Simulation summary

| crystal | symmetry | case | method | remark | average electron effective mass [m_0] | lab value |
|---|---|---|---|---|---|---|
| CoSbS | P213 | -2.4% biaxial strain in the (001) plane, other dimensions held | DFT (PBEsol) | - | 4.67 | - |
| tetragonal Sc3InGaN5 | I4mm | - | DFT (PBEsol) | - | 0.26 | - |
| trigonal CdH2O2 | P-3m1 | - | r2SCAN+rVV10 | - | 0.33 | - |
| tetragonal CaSnTi2O6 | P4/mmm | - | PBEsol+U | doubtful | 0.65 | - |
| Li8O3S | P-42m | - | DFT (PBE) | - | 0.47 | - |
| trigonal Ca3Zn2CdS3Se3 | P31m | - | DFT (PBEsol) | - | 0.15 | - |
| rhombohedral Mg2LaTaO6 | R-3 | -2% biaxial strain in the (0001) plane | DFT (PBEsol) | - | 1.37 | - |
| CuInCl4 | P2/m | - | DFT-LDA | - | 0.49 | - |
| tetragonal GeSc2S4 | I-4m2 | - | DFT (PBE) | - | 0.43 | - |
| orthorhombic ordered Cd0.8Zn0.2Te | Imm2 | - | DFT (r2SCAN) | - | 0.09 | - |
| Hf2ZrTiO8 | R3m | at 8 GPa | DFT (PBEsol) | - | 2.13 | - |
| BiSbSe3 | - | 2D sheet, +0.75% biaxial strain in its plane | DFT-LDA | - | 0.10 | - |
| HfSeS | P-3m1 | +3% biaxial strain in the (0001) plane, other dimensions held | LDA (VWN) | - | 0.56 | - |
| spinel Sn3N4 | Fd-3m | at 6 GPa | GLLB-SC | - | 0.14 | - |
| W4S5Se3 | Pm | -1% biaxial strain in the (001) plane | DFT (r2SCAN) | doubtful | 0.45 | - |
| monoclinic MgZrTa2O8 | Cm | +1% biaxial strain in the (001) plane | DFT (PBE) | - | 1.48 | - |
| monoclinic Ga6Se5S | Cm | - | r2SCAN+D4 | doubtful | 0.17 | - |
| Ta2O5 | Pmm2 | +1% uniaxial strain along [001] | vdW-DF-C09 | - | 0.56 | - |
| HfSi5N8 | Pm | +3.6% biaxial strain in the (001) plane, other dimensions held | DFT (PBEsol) | - | 0.61 | - |
| tetragonal Tl2CdSnTe4 | I-42m | +0.75% uniaxial strain along [110] | MS2 | doubtful | 0.19 | - |
| tetragonal Sr3Ti2SnO9 | P4/mmm | +4.5% biaxial strain in the (001) plane, other dimensions held | DFT (PBE) | - | 0.73 | - |
| GeBi2Te4 | R-3m | - | rVV10 | - | 0.12 | - |
| cubic AlPb2TaO6 | Fm-3m | - | rSCAN | - | 0.28 | - |
| rhombohedral Y2O3 (yttrium oxide) | R-3c | -0.8% biaxial strain in the (11-20) plane | WC | - | 0.49 | - |
| hexagonal SnCdS2 | P-6m2 | - | DFT-LDA | doubtful: the gap is so narrow that the bands may be inverted | 0.19 | - |
| rhombohedral ScIn2AlO6 | R3 | +2% uniaxial strain along [1-100] | DFT (PBEsol) | doubtful: the differences between the cells may be largely numerical noise or rounding | 0.32 | - |
| monoclinic Mg3Zn5S4Se4 | Pm | +1.5% uniaxial strain along [010], other dimensions held | DFT (PBEsol) | - | 0.15 | - |
| orthorhombic magnesium silicon nitride | Pna21 | -1% biaxial strain in the (010) plane | PBE+D3 | - | 0.35 | - |
| SiO2 | P1 | - | DFT (PBEsol) | - | 0.58 | SiO2 (amorphous): electron mass = 0.5 m_e (film, tunnelling effective mass, thermally grown thin oxide, Fowler-Nordheim tunnelling) |
| BaAl2HfO6 | P4/mmm | - | DFT (r2SCAN) | - | 0.58 | - |
| rhombohedral ZnBi2SnO6 | R3 | - | DFT-LDA | - | 1.09 | - |
| SnZnO2 | P4mm | - | optB88-vdW | - | 0.34 | - |